| Crystal | Symmetry | System | Theory | Theoretical bandgap energy [eV] |
|---|---|---|---|---|
| tetragonal Y3Si2C2 | I4/mmm | - | HISS | 0.0 |
| orthorhombic Ti2NbCo4Ge4 | Immm | (010)-plane biaxial strain: +1.5% | DFT (LDA) | 0.0 |
| trigonal ZrTiSnS6 | P3m1 | - | r2SCAN0 | 2.2 |
| trigonal Ga2AlN2As | P3m1 | using the Ga2AlN2P cell parameters | DFT (r2SCAN) | 0.0 |
| WTiSSe3 | C2/m | - | DFT (LDA) | 0.0 |
| triclinic C3H5N9 | P-1 | (001)-plane biaxial strain: +1.5% | GW (G0W0 from HSE06) | 6.8 |
| rhombohedral B2Al5P7 | R3m | at a pressure of 6 GPa | DFT-PBEsol | 0.7 |
| tetragonal FePt6Ni | P4/mmm | (001)-plane biaxial strain: +2% | WC | 0.0 |
| orthorhombic U2TlSe6 | Immm | (001)-plane biaxial strain: +3.6% | hybrid DFT (HSE06) | 0.0 |
| tetragonal SrLi4Ge3 | P4/mmm | - | HSE12s+SOC | 0.0 |
| hexagonal strontium nickelate | P63/mmc | at a pressure of 9 GPa | evGW@r2SCAN | 3.9 |
| trigonal Li2PbF6 (lithium hexafluoroplumbate) | P321 | - | HISS | 6.4 |